Formula & Space group & System & Functional & Remark & Surface energy [J/m2] \\
\hline
PtSi53 & F-43m & (311) surface & r²SCAN & - & 1.62 \\
Ba2IrGa(21-30) & P-3m1 & - & r²SCAN & perhaps lowered by a distortion & 0.47 \\
Ba2Ir & Fm-3m & (331) surface & PBE & - & 0.39 \\
Ba3(BO3)P(10-12) & P6_3/mmc & - & r2SCAN+rVV10 & - & 0.79 \\
OsSi & Pm-3m & (210) surface & r²SCAN & - & 2.24 \\
Y2PdCu & Fm-3m & (110) surface & PBE & - & 1.01 \\
YO & Fm-3m & (111) surface & r2SCAN+rVV10 & - & 1.03 \\
AcAlSi & C2/m & (31-2) surface & r²SCAN & - & 0.92 \\
Au3P2 & R-3m & (10-11) surface & r²SCAN & - & 0.93 \\
β-Ge3N4(10-10) & P6_3/m & - & r2SCAN+rVV10 & may be polar & 1.94 \\
Sc3BeBi & Pm-3m & (110) surface & r2SCAN+rVV10 & - & 1.34 \\
B19 WIr & Pmma & (011) surface & r²SCAN & - & 3.08 \\
Fe2PdAs2Se4(100) & P2_1/c & non-spin-polarized & r2SCAN+rVV10 & - & 0.67 \\
PtBe(111) & Cmcm & - & PBE & - & 1.62 \\
Li2AcRh3(0001) & P6/mmm & - & r²SCAN & - & 0.96 \\
BaGaGeH(10-11) & P3m1 & - & r2SCAN+rVV10 & may be polar & 0.89 \\
RhPtGe & Pnma & (011) surface & r²SCAN & - & 1.59 \\
LaCoSi(001) & P4/nmm & non-spin-polarized & PBE & - & 0.36 \\
B19 AuCd(011) & - & - & PBE & - & 0.55 \\
NaBiCl6 & R-3 & (2-1-13) surface & vdW-DF3-opt2 & - & 0.12 \\
CdI2(100) & P2_1/c & - & r2SCAN+rVV10 & - & 0.09 \\
LiPtInPb(110) & F-43m & - & r2SCAN+rVV10 & - & 0.55 \\
spinel Y2CdS4(100) & Fd-3m & alt. termination & r2SCAN+rVV10 & may be polar & 0.90 \\
SrPd(010) & Cmcm & - & r²SCAN & - & 0.45 \\